| Crystal | Symmetry | System | Functional | Remark | Result |
|---|---|---|---|---|---|
| RuSi | Pm-3m | Cr migration by the interstitial mechanism | PBEsol on r2SCAN geometries | not checked against measurements | solution energy at the highest saddle point, relative to bulk Cr 6.81 eV; ΔE (true interstitial − most stable form, on a host atom's site) 0.00 eV |
| HfO2/SiO2 on Si(001) | - | Si atom (bonded to 3 O at 1.61 to 1.70 Å and 1 Si at 2.38 Å; 1.1 Å from the defect's centre; 1.2 Å into the amorphous SiO2 from the SiO2/HfO2 interface nearest the channel's upper face) at an O vacancy (charge 0; 1.6 Å into the amorphous SiO2 from the SiO2/HfO2 interface nearest the channel's upper face) in a stack | HSE06 ΔSCF | atoms' shifts narrowly missed their lab check; one small model of the interface; the frozen core made Si's shifts 12% too large in test molecules; includes this model's interface dipole | ΔE_B(Si 2p) referenced to the mean E_B inside the Si without the defect 3.29 eV |
| clean Pd(111) surface | - | surface Pd atom (bonded to 9 Pd, and to 2 C of the adsorbate; 0.4 Å above the adsorbate-free surface's top heavy atom) beside reacted Mo(CO)6 (split into C5MoO5 (on Pd) and CO (on Pd)), at a coverage of 0.95/nm² | r2SCAN ΔSCF on r2SCAN+rVV10 geometries | its lab check passed, but had no case like this; other products may be lower | binding energy of the Pd 3d5/2 photoemission line (zero at the Fermi level, calibrated using one measured line) 335.66 eV; ΔBE(Pd 3d5/2) vs. the substrate peak 0.58 eV; ΔBE_initial(Pd 3d5/2) vs. substrate peak 0.05 eV; final-state relaxation term in BE(Pd 3d5/2) − BE(substrate Pd 3d5/2) 0.53 eV |
| reaction AlH3(N(CH3)3)* → AlH2(N(CH3)3)* + H* on Al-terminated Al3Ta(110) precovered with 7.2 CH3 per nm² | - | in-plane cell area 1.4 nm² | rev-vdW-DF2 | this method missed its lab check on clean surfaces' barriers; the layer has a lower arrangement that the search missed; any barrier to entering the layer is left out; only an estimate, as no saddle converged | E_a,app (from the gas-phase reactant) -1.06 eV |
| a shorted capacitor of wurtzite Zn0.67Mg0.33O (0001) between Al-ended RuAl(001) electrodes | - | 8 cation planes thick, ordered alloy with zigzag chains of the rarer cation, CsCl-type RuAl strained to fit the film, abrupt single-domain model | LDA on r2SCAN+rVV10 geometries | the same calculation in HSE06 missed its lab check; the electrode is strained by up to 5.9%; sensitive to the k-mesh; carriers spilled into the film in r2SCAN+rVV10, so barriers and fields reflect a pinned band edge, not the interface | electron Schottky barrier height with polarization pointing away from the interface -0.40 eV; n-type SBH (polarization into the interface) -0.69 eV; hole barrier height for polarization directed away from the interface 2.07 eV; p-type SBH (polarization into the interface) 2.36 eV |
| clean Ti(0001) surface | - | surface Ti atom (bonded to H and 9 Ti, and to O of the adsorbate; 0.1 Å above the adsorbate-free surface's top heavy atom) beside the adsorbed product of the step H2O → OH* + H* (H2O dissociates at a bond to H), at a coverage of 0.84/nm² | r2SCAN ΔSCF on r2SCAN+rVV10 geometries | its lab check passed, but had no case like this; the product may have lower forms | binding energy of the Ti 2p3/2 photoemission line (zero at the Fermi level, calibrated using one measured line) 453.89 eV; ΔBE(Ti 2p3/2) vs. the substrate peak 0.16 eV; ΔBE_initial(Ti 2p3/2) vs. substrate peak 0.31 eV; final-state relaxation term in BE(Ti 2p3/2) − BE(substrate Ti 2p3/2) -0.15 eV |
| initially bare Ag(111), after adsorbing 10.4 H per nm² | - | reaction 1/2 H2(g) → H(surface), 0.86 nm² cell | RPBE//r2SCAN+rVV10 | r2SCAN+rVV10 missed its lab check | coverage-averaged reaction energy, 0 → this coverage 0.35 eV; ΔE_r averaged over the coverage interval starting at 7.0 nm⁻² and ending at this coverage 0.40 eV |
| amorphous In-Ga-Zn oxide (In:Ga:Zn = 1:2:1) | - | O atom (bonded to 3 In and 1 Ga; to 2 In and 1 Ga without the defect; 3.33 Å from the defect) at interstitial H (charge -1; as a hydroxyl; nearest metals In at 2.7 Å, In at 2.9 Å, Ga at 3.1 Å, Ga at 3.2 Å and In at 3.2 Å) | LAK on r2SCAN geometries | such values missed their lab check; a learned potential made the glass; metals trap two of the electrons, and in HSE06 such forms are almost never as stable as charge +1; includes a lasting rearrangement of the glass | NQCC C_Q for ¹⁷O 2.34 MHz |
| amorphous SiO₂ surface carrying 4.1 × 10¹⁴ OH/cm² | - | band of the rock of CH3 bonded to N (mixed with the rock of CH3 bonded to C; rock of CH2 bonded to C and N; the higher in wavenumber of 2 such; one mode per cell) at the reacting site after the step (O)2Hf(NEtMe)2* + H2O → (O)2Hf(NEtMe)(OH)* + HNEtMe (earlier: Hf(NEtMe)4 binds at O-H and loses NEtMe as HNEtMe, then the grafted group loses NEtMe as HNEtMe to another O-H), in-plane cell area of 1.5 nm² | r2SCAN+rVV10 | such values missed their lab check in r2SCAN+rVV10; one small patch, and a learned potential made the glass; the product may have lower forms | harmonic vibrational wavenumber ν̃ 1236 cm^-1 |
| TiO₂:Ce (rutile, 1 Ce_Ti in 16 f.u.) | - | stress-free, space group Cm, the ideal rutile cell's axes a ≤ b | PBEsol | the same calculation in PBEsol on the r2SCAN+rVV10 structure missed its lab check; the rutile cell can't hold a distortion that may lower it; its symmetry isn't settled | ε_∞ along a 7.16; relative permittivity at optical frequencies for E ∥ b 7.16; c-axis electronic dielectric constant 8.29 |
| CuAu-ordered GaAlAs2 | P-4m2 | Pd on Ga's site, an ordered alloy | r2SCAN with HSE06 band edges | - | highest stable charge state 1 e; lowest stable charge state q -2 e |
| a-InGaZnO₄ obtained at a quenching rate of 270 K ps⁻¹ | - | Ga atom (neighbours O at 1.84 and 1.84 Å; H at 1.66 Å; nearest metal Zn at 2.71 Å; 1.34 Å from the defect) with the most spin in its sphere at an O vacancy holding one H (charge 0; as H on metal; the missing O was bonded to 1 In, 1 Ga and 1 Zn; nearest metals Ga at 1.3 Å, Zn at 2.2 Å, In at 2.3 Å, In at 3.1 Å and Ga at 3.5 Å) | LAK on r2SCAN geometries | not checked against measurements; a learned potential made the glass; it may ionize in a larger cell; the isotropic part lacks core polarization; this form is never the stable one in HSE06 | A_iso(⁶⁹Ga) 1719 MHz; smallest-magnitude ⁶⁹Ga A-tensor principal value 1637 MHz; principal ⁶⁹Ga HFCC (middle in magnitude) 1646 MHz; largest-magnitude principal value of the ⁶⁹Ga hyperfine tensor 1874 MHz |
| gas-phase dissociative electron attachment e⁻ + Ni(dmae)2 → Ni(dmae)⁻ + dmae | - | dmae: 2-dimethylaminoethoxo | PBE0-D3(BJ)//ωB97X-D3(BJ) | not checked against measurements; a ground state's spin is unsure | thermodynamic energy threshold E_thr at 0 K 3.82 eV |
| hexagonal 4H-SiC(112̄0), initially bare, with I adsorbed at 1.9 per nm² | - | reaction I(g) → I(surface), surface area of 1.07 nm² per cell | rev-vdW-DF2//r2SCAN+rVV10 | r2SCAN+rVV10 missed its lab check on metals | coverage-averaged reaction energy, 0 → this coverage -2.61 eV |
| transition state of the gas-phase protolysis Al(N(CH3)2)3 + N2H4 → Al(N(CH3)2)2(NH2NH) + HN(CH3)2 | - | on the S = 0 spin surface | ωB97X-D3(BJ) | - | Al···N separation in the bond undergoing cleavage 1.94 Å; Mayer bond order (MBO) of the Al–N bond being broken 0.71; H···N separation in the bond undergoing cleavage 1.28 Å; Mayer bond order (MBO) of the H–N bond being broken 0.45; r_Al–N (forming bond) 1.97 Å; BO_Mayer(Al–N) of the forming bond 0.74 |
| K substituting for Nb in amorphous NbN | - | mean value over the sites sampled | PBEsol on r2SCAN geometries | not checked against measurements; a learned potential made the glass; some hops differ from the host atom's; only 2 sites gave a value; sites were chosen for an easy hop of the host's atom | energy gained on bringing a Nb vacancy from far away to a neighbouring site 0.74 eV |